| compound | space group | theory | remark | total magnetic moment per atom [μB per atom] |
|---|---|---|---|---|
| VCl4 | P-43m | r²SCAN+rVV10 | - | 0.00 |
| CuTaSe2 | P6_3mc | DFT (r2SCAN) | - | 0.00 |
| Sm2SnS5 | Pbam | DFT (r2SCAN) | 4f moments left out | 0.00 |
| LiO3 | P4_2/ncm | DFT (r2SCAN) | the magnetic order is undecided | 0.00 |
| Na8Fe3S8 | C2 | DFT (r2SCAN) | - | 0.21 |
| TaRuSb | F-43m | r²SCAN+rVV10 | - | 0.00 |
| CsCl-type GdCd | - | DFT (r2SCAN) | - | 3.93 |
| Ti5Sn | Cmmm | DFT (r2SCAN) | - | 0.71 |
| LaBiS3 | Pnma | HSE06+D3 | - | 0.00 |
| Ba2NiWO6 | Fm-3m | DFT-PBE | - | 0.00 |
| Cs2CdBr4 | I4/mmm | DFT (r2SCAN) | - | 0.00 |
| Cs5Al2F11 | P4/mmm | DFT (r2SCAN) | - | 0.00 |
| VO | Cmcm | r²SCAN+U | - | 0.00 |
| BiScO2Cl2 | P4mm | r²SCAN+rVV10 | - | 0.00 |
| PbSnS2 | R-3m | DFT-PBE | - | 0.00 |
| Lu4As2Te3 | Immm | DFT (r2SCAN) | - | 0.00 |